When a 2-atom Bi cluster on Si(111), with one H on each top Si atom (lowest form found, unreacted with the surface) is calculated with rev-vdW-DF2 (remark: the same calculation in r2SCAN+rVV10 missed its lab check; rests on an intact structure that is metastable against reacting with the surface), the E_b/n relative to isolated adatoms (positive = attractive) is 1.40 eV and the binding energy of one atom to the rest of the adsorbed cluster, relative to an isolated adatom (positive if bound) is 2.80 eV. We ran HSE06+D3(BJ)//r²SCAN+rVV10 on Ni_4 on clean β-Si3N4(0001) (lowest total energy among the structures sampled, no cluster-surface reaction) (remark: the same calculation in r2SCAN+rVV10 missed its lab check; the program warned about an electronic state; the surface is metastable, as it has a lower form) and found that its E_b/n relative to isolated adatoms (positive = attractive) is 0.08 eV, its average binding energy per atom of the supported cluster, free-atom reference (positive = bound) is 4.04 eV and its E_2 + E_2 − E_N (adsorbed clusters, N the total number of atoms) is 0.22 eV. We ran rev-vdW-DF2 on a supported Ti_4 cluster on a single layer of MoS2 (lowest total energy among the structures sampled, no cluster-surface reaction) (remark: the same calculation in r2SCAN+rVV10 missed its lab check; rests on an intact structure that is metastable against reacting with the surface) and found that its E_b/n relative to isolated adatoms (positive = attractive) is 1.23 eV, its binding energy of one atom to the rest of the adsorbed cluster, relative to an isolated adatom (positive if bound) is 0.80 eV, its energy per atom above the bulk-metal reference is 1.43 eV, its average binding energy per atom of the supported cluster, free-atom reference (positive = bound) is 3.95 eV and its E_2 + E_2 − E_N (adsorbed clusters, N the total number of atoms) is 2.36 eV. We ran DFT-PBEsol on 4-atom Mg nucleus on a Cu(111) substrate (lowest total energy among the structures sampled, no cluster-surface reaction) (remark: the same calculation in r2SCAN+rVV10 missed its lab check) and found that its E_b/n relative to isolated adatoms (positive = attractive) is -0.06 eV, its energy per atom above the bulk-metal reference is -0.17 eV, its average binding energy per atom of the supported cluster, free-atom reference (positive = bound) is 1.89 eV and its E_2 + E_2 − E_N (adsorbed clusters, N the total number of atoms) is 0.08 eV.